DFT results

formula  space group  method  remark  E_mix (ref. Ba3Ti2SnO9 and Ba3Zr2SnO9, both Cmmm) [meV/atom]
Ba3ZrTiSnO9  Amm2  SevenNet-0 (machine-learned potential)  doubtful: the cell and its end members may not have kept one structure  2.805